| formula | functional | remark | Hf-Cl distance in the transition state (breaking bond) [Å] | magnitude of the transition state's imaginary frequency (rigid slab) [cm-1] | net Bader charge on the adsorbate in the transition state [e] | zero-point correction to the forward barrier [eV] |
|---|---|---|---|---|---|---|
| reaction Hf(HCl)CpNCl* → HfCpNCl* + HCl* on Hf/N-terminated HfN(100) | rev-vdW-DF2 | an earlier saddle may be higher; a reactant or product has no intact minimum | 4.13 | 45 | -1.07 | 0.11 |